compound	system	functional	remark	result
bare, unpassivated amorphous Al$_{2}$O$_{3}$	surface Al atom (bonded to 3 O, and to C of the adsorbate; 0.2 Å below the adsorbate-free surface's top heavy atom) beside reacted AlMe3 (split into C2H6Al (on Al and O) and CH3 (on Al)), coverage = 0.90/nm2	HSE06 ΔSCF on r2SCAN+rVV10 geometries	its lab check passed, but had no case like this; one small patch, and a learned potential made the glass; its calibration, in a metal, may not carry over; other products may be lower	Al 2p3/2 binding energy (referenced to the vacuum level of the adsorbate-free surface, calibrated to one measured line) 80.33 eV
bare Al(111)	surface Al atom (bonded to 9 Al, and to Mo of the adsorbate; level with the adsorbate-free surface's top heavy atom) beside the adsorbed product of the step MoOCl4 → MoOCl3* + Cl*, coverage 0.91 per nm²	RPBE ΔSCF on r2SCAN+rVV10 geometries	its lab check passed, but had no case like this; the product may have lower forms	Al 2p3/2 core-level binding energy relative to E$_{F}$ (calibrated against one experimental peak) 72.43 eV; Al 2p3/2 binding energy shift relative to the substrate peak -0.21 eV
pristine RuAl(110)	surface Al atom (bonded to 6 Ru and Al, and to F of the adsorbate; 0.2 Å above the adsorbate-free surface's top heavy atom; one of 2 alike) beside intact adsorbed WF6, coverage = 1.00/nm2	RPBE ΔSCF on r2SCAN+rVV10 geometries	its lab check passed, but had no case like this; partly dissociated, with a bond stretched by over 18%; its calibration, in a metal, may not carry over; at best metastable, as a reacted form is lower	Al 2p3/2 core-level binding energy relative to E$_{F}$ (calibrated against one experimental peak) 72.48 eV
pristine AlN(10$\bar{1}$0)	surface Al atom (bonded to 3 N, and to Cl of the adsorbate; 0.1 Å below the adsorbate-free surface's top heavy atom) beside intact adsorbed SiMe3Cl, coverage = 1.08/nm2	PBEsol ΔSCF on r2SCAN+rVV10 geometries	its lab check passed, but had no case like this; its calibration, in a metal, may not carry over; at best metastable, as a reacted form is lower	Al 2p3/2 binding energy (referenced to the vacuum level of the adsorbate-free surface, calibrated to one measured line) 78.12 eV
α-cristobalite SiO$_{2}$(101) surface with 2.4 OSi(CH3)3 and 2.4 OH groups per nm²	Al atom (bonded to 2 C and Cl, and to O of the surface) of intact adsorbed AlMe2Cl, coverage = 0.61/nm2	PBEsol ΔSCF on r2SCAN+rVV10 geometries	its lab check passed, but had no case like this; one of several forms of this termination; its calibration, in a metal, may not carry over	Al 2p3/2 binding energy (referenced to the vacuum level of the adsorbate-free surface, calibrated to one measured line) 78.21 eV
pristine NiAl(110)	surface Al atom (bonded to 6 Ni and 4 Al, and to C of the adsorbate; level with the adsorbate-free surface's top heavy atom) beside reacted GaMe3 (split into C2H6Ga (on Ni) and CH3 (on Al and Ni)), coverage = 1.08/nm2	PBEsol ΔSCF on r2SCAN+rVV10 geometries	its lab check passed, but had no case like this; its calibration, in a metal, may not carry over; other products may be lower	Al 2p3/2 core-level binding energy relative to E$_{F}$ (calibrated against one experimental peak) 72.71 eV